{"compound": "Ru₅Ni₃", "space_group": "#12", "method": "MACE-MPA-0 (machine-learned potential)", "volume [Å³/atom]": 12.9}
{"compound": "La₄Ni₃Pt₃Mn₂Si₈", "space_group": "#5", "method": "DFT-r2SCAN", "density of states within about 0.4 eV of the Fermi level [states/eV per atom]": 0.445, "spin polarisation near the Fermi level [%]": 5.38, "largest spin moment on one atom [μB]": 3.644, "energy of mixing from La2Ni3MnSi4 and La2Pt3MnSi4 in the P-4m2 structure [meV/atom]": -5.614}
{"compound": "Y₂PdGa₇", "space_group": "#99", "system": "V_Ga⁰ defect (site 5 of 5), vs. pure elements, 30 atoms/cell", "method": "DFT-PBEsol", "defect formation energy [eV]": 0.05}
{"compound": "Sr₂Co₃O₅", "space_group": "#71", "method": "DFT-HSE06", "net moment [μB/atom]": 0.70}
{"compound": "Cd₅SSe₄", "space_group": "#12", "method": "PET-MAD-S 1.6 (machine-learned potential)", "elastic Debye temperature [K]": 254.9}
{"compound": "Mo₄Cr₅(110)", "space_group": "#139", "system": "film 12.6 angstroms in thickness", "method": "DFT (LDA)", "density of states within about 0.2 eV of the Fermi level [states/eV per atom]": 0.919}
{"compound": "Ba₂Ti₂PN₃", "space_group": "#74", "method": "DFT-PBEsol", "volume [Å³/atom]": 17.6}
{"compound": "BaTiN₂", "space_group": "#129", "system": "V_N⁰ defect (4-fold site), vs. pure elements, 32 atoms/cell", "method": "optB88-vdW", "remark": "doubtful: it includes the strain energy of another functional's geometry", "defect formation energy [eV]": 3.08}